Calculated properties

formula & space group & case & functional & substitution energy [eV] \\
\hline
Pt$_5$SSe$_5$Te$_4$ & P3m1 & Bi-for-Se substitution (site 2 of 5), 1/15 substitution & rVV10 & -0.01 \\